At the HSE06 with r2SCAN's spin-orbit shift level, bismuth oxychloride/tungsten sulfoselenide bilayer shows a calculated band gap of WSeS of 1.90 eV and a calculated band gap of BiOCl of 3.51 eV.
According to r2SCAN+rVV10 with HSE06 band edges, cubic silicon(111) grown on cubic MgSe₂(100) has a valence band discontinuity ΔEv (positive if higher in Si) of 1.36 eV and a conduction band discontinuity ΔEc (positive if higher in Si) of -0.193 eV.
According to r2SCAN+rVV10, a film of cubic CoGa(110) on hexagonal tungsten carbide (10-10) has a work of interfacial separation of 3.71 J m-2, a smallest cross-interface atomic separation of 1.89 Å and a V_CPD of -0.470 eV.
At the DFT-r2SCAN level, pentamolybdenum trisilicide on a silicon(111) substrate shows an interfacial energy σ of 1.43 J m-2.
According to DFT-r2SCAN, Hf₀.₇Sc₀.₃O₁.₃₅N₀.₃₄/gallium nitride (remark: a learned potential made the glass) has a mass density of the insulator of 7.73 g/cm³ and a relative permittivity of the insulating film at optical frequencies of 4.65.
According to DFT-r2SCAN, a stack with a mixed oxide of neodymium (75%) and actinium (25%) between amorphous SiO₂ and amorphous HfO₂ (remark: a learned potential made the glass) has a Vt shift of -0.567 V, a change in thickness on adding the layer of 2.87 Å and an energy per cation relative to the crystalline oxide of -0.444 eV.
According to r2SCAN+rVV10, a film of CaF2-type nickel disilicide (110) on cubic indium antimonide (110) has a smallest cross-interface atomic separation of 2.60 Å and an interface dipole potential step ΔV of 0.498 eV.
At the r2SCAN+rVV10 level, a film of palmierite-type Ba₃P₂O₈(0001) on rhombohedral alumina(0001) shows a work of interfacial separation of 1.59 J m-2, a smallest cross-interface atomic separation of 1.86 Å and an interface dipole potential step ΔV of -2.29 eV.
At the r2SCAN+rVV10 level, a film of trigonal magnesium antimonide (0001) on cubic strontium titanate (100) shows a work of interfacial separation of 1.60 J m-2, a smallest cross-interface atomic separation of 2.03 Å and an interface dipole potential step ΔV of 0.0520 eV.
According to r2SCAN+rVV10 with HSE06 band edges, tetragonal scandium phosphate (110) with a cubic MgPd(100) overlayer (remark: this method failed a lab check: a barrier's change between two metals on one substrate) has a Schottky barrier to the conduction band of 1.10 eV and a Schottky barrier to the valence band of 5.61 eV.
At the DFT-HSE06 level, wurtzite zinc(II) selenide shows a valence-band Nv*K* at the HSE06 level of 0.9, a minimum effective mass of holes over all directions at the HSE06 level of 0.69 m_e, a maximum effective mass of holes over all directions with the HSE06 hybrid functional of 1.13 m_e, a minimum vertical separation between the two highest valence bands near the VBM (HSE06) of 0.04 eV, an assured p-type complexity factor at the HSE06 level of 0.9 and an assured hole density-of-states effective mass (HSE06) of 0.72 m_e.
According to r2SCAN+rVV10 with HSE06 band edges, α-B₆O(10-11) grown on corundum-type chromia(10-11), fit 2 has a valence band discontinuity ΔEv (positive if higher in B₆O) of 1.95 eV and a conduction band discontinuity ΔEc (positive if higher in B₆O) of 0.213 eV.
According to r2SCAN+rVV10 with HSE06 band edges, cubic aluminum antimonide (110) grown on rhombohedral copper aluminum oxide (01-12) has a valence band discontinuity ΔEv (positive if higher in AlSb) of 2.17 eV and a conduction band discontinuity ΔEc (positive if higher in AlSb) of 0.232 eV.
According to r2SCAN+rVV10, a film of rhombohedral GST124(0001) on palmierite-type strontium orthovanadate (0001) has a work of interfacial separation of 0.296 J m-2, a smallest cross-interface atomic separation of 3.35 Å and an interface dipole potential step ΔV of 0.561 eV.
According to DFT-r2SCAN, Ti₃O in P312 has a K0 of 166 GPa.
At the r2SCAN+rVV10 with HSE06 band edges level, C2/c GdNbO4(010) on P-3m1 Ge2Sb2Te5(0001) (remark: 4f levels left out) shows a valence band discontinuity ΔEv (positive if higher in GdNbO₄) of -3.46 eV and a conduction band discontinuity ΔEc (positive if higher in GdNbO₄) of 1.39 eV.